First-principles data

| crystal | symmetry | system | functional | calculated band gap [eV] | experimental value |
|---|---|---|---|---|---|
| Cd3Hg3S4Se2 | P1 | - | sX-LDA | 0.66 | - |
| AlAu₂Ca | Pnma, orthorhombic | (100) surface, 7.5 Å film | HSE06 | 0.00 | - |
| ordered Ga₀.₅Al₀.₅N | Pca2₁, orthorhombic | - | HSE06@PBE | 4.35 | - |
| lanthanum platinum borocarbide | I4/mmm, tetragonal | (100) surface, 3.8 Å film | HSE06 | 0.00 | bulk LaPt2B2C (LuNi2B2C type, I4/mmm): band gap = 0 eV (a metal, no gap) |
| IrZn2Ge | P63/mmc | - | r²SCAN | 0.00 | - |
| Cd₂Rb₂SSe₂ | C2/m, monoclinic | (110) surface, 12.2 Å film | r²SCAN | 2.13 | - |
| Sn₂Au₃Mg₈ | Cmmm, orthorhombic | - | mBEEF | 0.00 | - |
| HgCd₂S₃ | Cmc2₁, orthorhombic | - | r²SCAN | 0.99 | - |
| AuSr₂P | R3m, rhombohedral | - | DD-PBE0 | 1.05 | - |
| cesium strontium bromide | R3̄, rhombohedral | (101̄1) surface, 13.4 Å film | r²SCAN | 4.72 | - |
| Pd₄Si | - | thin (101)-oriented layer, about 9 Å thick, with Ag for the outermost Pd | HSE06 | 0.00 | - |
| BiCuYb | P6₃mc, hexagonal | (101̄0) surface, 4.0 Å film | HSE06 | 0.77 | - |